DFT results

La3Au2Ag3 [P-62m] / optPBE-vdW / density of electronic states g(E) within roughly 0.2 eV on either side of the Fermi level: 0.811 states/eV per atom
Ru₂Rh₂NiAl₅ intermetallic, (110)-cut slab, ≈8-Å-thick layer / DFT-r2SCAN / density of electronic states g(E) within roughly 0.2 eV on either side of the Fermi level: 0.443 states/eV per atom
hafnium zirconium titanium nitride (Hf₂ZrTiN₄) [C2/m] / DFT (LDA) / density of electronic states g(E) within roughly 0.2 eV on either side of the Fermi level: 0.366 states/eV per atom
BaPdCuGa₂ intermetallic [P4/nmm] / v2-sregTM / density of electronic states g(E) within roughly 0.2 eV on either side of the Fermi level: 0.500 states/eV per atom
TiZn₃ intermetallic [P6₃/mmc], (0001) facet, 10.7 Å thick film / DFT-r2SCAN / density of electronic states g(E) within roughly 0.2 eV on either side of the Fermi level: 0.821 states/eV per atom
lanthanum tantalum germanide (LaTaGe) [P4/nmm] / BEEF-vdW / density of electronic states g(E) within roughly 0.2 eV on either side of the Fermi level: 0.763 states/eV per atom
MgPt2In [I4/mmm], (100) surface, 10.4 Å film / DFT (LDA) / density of electronic states g(E) within roughly 0.2 eV on either side of the Fermi level: 0.411 states/eV per atom
Zr3GaO [Cmcm], (100) surface, 5.2 Å film / DFT-PBEsol / density of electronic states g(E) within roughly 0.2 eV on either side of the Fermi level: 0.999 states/eV per atom
D019 WIr₃, (101̄1) facet, 12.9 Å thick film / DFT (LDA) / density of electronic states g(E) within roughly 0.2 eV on either side of the Fermi level: 0.807 states/eV per atom
plutonium palladium silicide (PuPd₂Si₂) [I4/mmm] / DFT-r2SCAN (remark: not the ground state) / density of electronic states g(E) within roughly 0.2 eV on either side of the Fermi level: 1.053 states/eV per atom / DOS spin polarization near EF: 45.44 % / maximum site-projected spin moment: 4.991 μ_B
lanthanum platinum germanide (LaPtGe₃) [I4mm] / HISS / density of electronic states g(E) within roughly 0.2 eV on either side of the Fermi level: 0.200 states/eV per atom
ScTiNi intermetallic [Pnma], (001) facet, 14.7 Å thick film / HISS / density of electronic states g(E) within roughly 0.2 eV on either side of the Fermi level: 0.487 states/eV per atom
NbSn₂ intermetallic [I4/mmm], (001) facet, 13.9 Å thick film / DFT-HSE06 / density of electronic states g(E) within roughly 0.2 eV on either side of the Fermi level: 0.396 states/eV per atom
BaCu2Al [Pmmn], (010) surface, 6.9 Å film / TM (remark: doubtful) / density of electronic states g(E) within roughly 0.2 eV on either side of the Fermi level: 0.805 states/eV per atom
Ba₂La₄Sb₃O₂ [I4/mmm], (101) facet, 9.7 Å thick film / DFT-r2SCAN / density of electronic states g(E) within roughly 0.2 eV on either side of the Fermi level: 0.648 states/eV per atom
manganese silicide (Mn₃Si₄) [I4/mmm] / DFT-r2SCAN / density of electronic states g(E) within roughly 0.2 eV on either side of the Fermi level: 0.388 states/eV per atom / DOS spin polarization near EF: -71.84 % / maximum site-projected spin moment: 0.879 μ_B